DFT results

formula & case & method & shortest bond from adsorbate N to surface Cu [Å] \\
\hline
BuNH2 adsorbed on bare Cu(111) & not dissociated, surface concentration 1.14E14 cm-2 & rev-vdW-DF2 & 2.12 \\